Simulation summary

Formula & Symmetry & Case & Method & Remark & Result \\
\hline
4H-SiC & P6$_3$mc & P-for-C substitution next to the C self-interstitial (P$_\text{C}$–C$_\text{i}$), C(h) site, total magnetization 1 μ_B (q = 0) and 0 μ_B (q = -1) & HSE06 & such values missed their lab check & emission width at 0 K (electron capture at charge 0) 0.36 eV; emission width at 0 K (hole capture at charge -1) 0.41 eV \\
freestanding HfO$_2$ membrane with (010) faces and 6 cation layers, derived from the polar oIII polymorph (Pca2_1) & - & pristine surfaces, 1×2 in-plane supercell, bulk polarization along c & PBEsol on r²SCAN+rVV10 geometries & not checked against measurements; it may have no barrier to the lower form; only metastable & surface energy (mean of both faces) 1.92 J/m²; energy relative to the bulk monoclinic (P21/c) phase 584.4 meV per cation; magnitude of the difference between its faces' vacuum levels 0.00 eV \\
gas-phase abstraction Ni(N,N,N',N'-tetramethylethylenediamine)Cl$_2$ + NH$_2$ → Ni(CH$_3$N(CH$_2$)CH$_2$CH$_2$N(CH$_3$)CH$_3$)Cl$_2$ + NH$_3$ & - & tmeda: tetramethylethylenediamine & ωB97X-D3(BJ) & spin-contaminated & reaction entropy at 298 K and 1 bar -1.8 J/(mol K); zero-point contribution to the reaction enthalpy 7.0 kJ/mol \\
adsorbate-free NiAl(110) & - & ordered monolayer of the carboxylic acid C3H6O2 (R-COOH → RCOO* + ½ H2, R = ethyl), surface density 4.33 molecules per nm², 1 in each cell & optB88-vdW on rev-vdW-DF2 geometries & not checked against measurements & reaction energy per molecule (from the uncoated surface and the gas, negative if favourable) -1.85 eV \\
wurtzite AlN & - & Ca-for-Al substitution next to an Y-for-Al substitution (Ca$_\text{Al}$–Y$_\text{Al}$), charge +1, spin 1, about Cs symmetry, nucleus: Ca with 5 N at 2.19 to 2.69 Å, part of the defect, 2.21 Å from the atom with the most spin & PBEsol on HSE06 geometries & the sign means little, as η is near 1 & quadrupole coupling eQVzz/h of ⁴³Ca -2.64 MHz \\
B4 ZnO & - & Mo-for-Zn substitution (Mo$_\text{Zn}$), charge +2, spin 1, about C3v symmetry, nucleus: Zn with 4 O at 1.96 to 2.03 Å, 3.45 Å from the atom with the most spin, mean of 3 alike & HSE06 & - & quadrupole coupling eQVzz/h of ⁶⁷Zn 7.77 MHz; field-gradient asymmetry η 0.45; net spin on the atom (in its Voronoi cell) 0.004 electrons; net s spin on the atom (in its PAW sphere) 0.002 electrons; net p spin on the atom (in its PAW sphere) 0.002 electrons; net d spin on the atom (in its PAW sphere) 0.001 electrons \\
bare GaN(10-10) & - & ordered monolayer of the carboxylic acid C12H24O2 (R-COOH → RCOO* + H*, R = undecyl, H* on a surface anion), 4.06 molecules per nm², 2 per cell & BEEF-vdW on rev-vdW-DF2 geometries & this kind of calculation missed its lab check; such changes were mostly too negative & change in work function on coating (the step in the vacuum level, with no band bending) -0.71 eV \\
Al3Hf & I4/mmm & free-standing 1.88 nm thick (112) film, D022 structure, 8 atomic layers, 300 K, current along [1-10] & PBEsol + non-self-consistent spin-orbit coupling on rescaled r²SCAN geometries & not checked against measurements & ballistic conductance per width 6.65 G₀/nm; ballistic conductance per cross-sectional area 0.275 ×10¹⁵ S/m²; ratio to the bulk's ballistic conductance per area 0.602; ratio to the bulk's conductivity (at the same constant relaxation time) 0.364 \\
amorphous oxide of In and Ga in the atomic ratio 2:1 & - & O atom (bonded to 3 In and 1 Ga; 3.79 Å from the defect) (the higher in shift of 2 such) at interstitial H (charge +1; as a hydroxyl; nearest metals In at 2.5 Å, In at 2.6 Å, In at 2.8 Å, Ga at 2.8 Å and In at 3.1 Å) & r2SCAN & not checked against measurements; a learned potential made the glass; without the cell's charged background, about 0.2 eV higher per unit of positive charge; with the core hole its sign may differ & initial-state O 1s binding-energy shift (relative to its element's mean in the defect-free film) 0.25 eV; initial-state O 1s binding-energy shift (relative to the same atom without the defect) 0.09 eV \\
one P atom on free-standing monolayer 1H-MoS2 with O in place of one S of the upper face & - & - & rev-vdW-DF2 on r²SCAN+rVV10 geometries & r2SCAN+rVV10 missed the one such barrier measured; bonds of the sheet break open; partly strain, at r2SCAN+rVV10's lattice constant & energy relative to the free atom (at the transition state for passing through) 2.33 eV; energy relative to an adatom on the pristine sheet (at the transition state for passing through) 3.27 eV \\
amorphous mixed oxide of indium, gallium and zinc in the atomic proportions 1:3:6 & - & 13 non-hydroxyl O atoms (those within 4 Å of the defect) at interstitial H (charge -1; as a hydroxyl; nearest metals Ga at 2.3 Å, Zn at 2.3 Å, Zn at 2.6 Å, Zn at 2.7 Å and Zn at 2.8 Å) & r2SCAN & not checked against measurements; a learned potential made the glass; metals trap two of the electrons, and in HSE06 such forms are almost never as stable as charge +1; without the cell's charged background, about 0.2 eV higher per unit of positive charge & mean initial-state O 1s binding-energy shift (relative to the same atoms without the defect) -0.11 eV \\
wurtzite AlN alloyed with Ca and Ti at 16.7% and 16.7% of the cation sites, respectively & - & uniform switching path through layered-hexagonal, (0001) film, ε$_{biax}$ = +3%, one quasirandom Al$_{32}$Ca$_8$Ti$_8$N$_{48}$ cell & r²SCAN+rVV10 & - & mean travel of the anions relative to the cations 0.972 Å; effective charge of an anion over its travel -3.17 e \\
the gas-phase ion-pair formation e⁻ + Co(acac)(C4H6) → Co(C4H6)⁺ + acac⁻ + e⁻ & - & acac: acetylacetonato, ligand: butadiene & B2GP-PLYP-D3(BJ)//ωB97X-D3(BJ) & not checked against measurements & thermochemical threshold energy at 0 K 7.40 eV \\
the reaction CH2C(O)O* + O* → CHC(O)O* + OH* on Rh(100) & - & - & harmonic transition-state theory on r²SCAN+rVV10//rev-vdW-DF2 & the same calculation in rev-vdW-DF2 missed its lab check on barriers & log10 of the forward rate constant in s⁻¹ (200 °C, per site at unit coverages) -1.1; log10 of the forward rate constant in s⁻¹ (300 °C, per site at unit coverages) 1.3; log10 of the forward rate constant in s⁻¹ (400 °C, per site at unit coverages) 3.0; log10 of the backward rate constant in s⁻¹ (300 °C, per site at unit coverages) 3.0 \\
Pt2Al3 & P-3m1 & free-standing 0.97 nm diameter [0001] nanowire, 24 atoms per repeat, as Al14Pt10, 300 K, current along the wire & RPBE on rescaled r²SCAN geometries & not checked against measurements & ballistic conductance (Fermi level shifted by -0.2 eV) 5.53 G₀; ballistic conductance (Fermi level shifted by -0.1 eV) 5.87 G₀; ballistic conductance (Fermi level shifted by +0.1 eV) 4.35 G₀; ballistic conductance (Fermi level shifted by +0.2 eV) 4.97 G₀ \\
rhombohedral perovskite LaAlO$_3$ & - & Ca-for-La substitution (Ca$_\text{La}$), total magnetization (μB): 1 for q = 0, 0 for q = -1 & HSE06 & from an extrapolated curve; such barriers missed their lab check, and real ones can be far lower & classical capture barrier from the configuration-coordinate curves (hole capture at charge -1) 0.08 eV; Marcus capture barrier (hole capture at charge -1) 0.12 eV \\
beta-Si$_3$N$_4$ & P6$_3$/m & Al-for-Si substitution next to a H interstitial (Al$_\text{Si}$–H$_\text{i}$), total magnetization (μB): 1 for q = -1, 0 for q = -2 & DD-r²SCAN & one charge is never the lowest (negative U); it has rearranged away from the named sites; the pair isn't bound at some charges; one vibration describes it poorly; from an extrapolated curve; such barriers missed their lab check, and real ones can be far lower & classical capture barrier from the configuration-coordinate curves (hole capture at charge -2) 1.39 eV \\
wet-etch step in which aqueous F⁻ breaks the Ge-O bond of Ge(OH)F$_2$-OSiH$_3$ (cluster model for SiGe oxide) & - & 3 additional explicit water molecules, 1 M etchant, associative mechanism & PBE0-D3(BJ)/SMD//B3LYP-D4 & this method missed its lab check & Gibbs energy of the reactant complex relative to the separated reactants (25 °C) 15.0 kJ/mol; Gibbs energy of the first transition state relative to the separated reactants (Ge-O forms, 25 °C) 17.1 kJ/mol; Gibbs energy of the first intermediate relative to the separated reactants (adduct, 25 °C) -9.2 kJ/mol; Gibbs energy of the second intermediate relative to the separated reactants (adduct, 25 °C) -27.2 kJ/mol; Gibbs energy of the third transition state relative to the separated reactants (Ge-F forms and H transfer, 25 °C) 12.0 kJ/mol; Gibbs energy of the third intermediate relative to the separated reactants (adduct, 25 °C) 4.2 kJ/mol \\
product complex of the gas-phase ligand exchange TiCpCl3 + Zn(C2H5)2 → Ti(C2H5)CpCl2 + Zn(C2H5)Cl & - & singlet state & ωB97X-D3(BJ) & - & Zn-Cl distance (bond that the reaction forms) 2.17 Å; Zn-Cl Mayer bond order (bond that the reaction forms) 0.89 \\
bare diamond(100), with symmetric dimers (2×1) & - & O atom (bonded to Mo) of intact adsorbed MoO2Cl2, coverage 0.99 per nm² & PBEsol ΔSCF on r²SCAN+rVV10 geometries & its lab check passed, but had no case like this; partly dissociated, with a bond stretched by over 18%; less sure, as electrons probably drifted into a level that the hole pulls down & core-level O 1s binding energy (from the vacuum level of the adsorbate-free surface, calibrated to one measured line) 536.61 eV \\
gaseous SiEtCl3 & - & name: trichloro(ethyl)silane & binary-encounter-Bethe (BEB) theory on G0W0 levels//ωB97X-D3(BJ) & not checked against measurements & total electron-impact ionization cross section at 100 eV 17.8 Å²; total electron-impact ionization cross section at 200 eV 13.8 Å²; total electron-impact ionization cross section at 500 eV 7.87 Å²; total electron-impact ionization cross section at 1000 eV 4.71 Å² \\
gaseous SbMe2(OiPr) & - & name: isopropoxodimethylantimony & ωB97M-V//ωB97X-D3(BJ) & - & Sb 5p share of the orbital emptied by vertical ionization 44 %; O 2p share of the orbital emptied by vertical ionization 17 %; Sb 5s share of the orbital emptied by vertical ionization 15 %; C 2p share of the orbital emptied by vertical ionization 14 %; H 1s share of the orbital emptied by vertical ionization 6 %; root-mean-square radius of the orbital emptied by vertical ionization 1.9 Å \\
ordered Hf$_{0.5}$Zr$_{0.5}$O$_2$ & Pc & La-for-Hf substitution next to a W-for-Hf substitution (La$_\text{Hf}$–W$_\text{Hf}$), polar orthorhombic phase, Hf and Zr in alternate (001) planes, charge -2, spin 3/2, about C1 symmetry, nucleus: La with 8 O at 2.23 to 3.00 Å, part of the defect, 3.44 Å from the atom with the most spin & HSE06 & - & net spin on the atom (in its Voronoi cell) 0.006 electrons; net d spin on the atom (in its PAW sphere) 0.002 electrons; net f spin on the atom (in its PAW sphere) 0.002 electrons \\
amorphous mixed oxide of indium, gallium and zinc in the atomic proportions 2:3:1 & - & O atom (bonded to 2 In and 1 Ga; 2.46 Å from the defect) at an O vacancy holding one H (charge -1; as H on metal; the missing O was bonded to 3 In and 1 Ga; nearest metals Ga at 2.0 Å, In at 2.3 Å, In at 2.3 Å, In at 2.4 Å and Ga at 2.8 Å) & LAK on r²SCAN geometries & such values missed their lab check; a learned potential made the glass; it may ionize in a larger cell; metals trap two of the electrons, and in HSE06 such forms are almost never as stable as charge +1; includes a lasting rearrangement of the glass; the sign means little, as η is near 1 & quadrupole coupling C_Q of ¹⁷O 2.00 MHz \\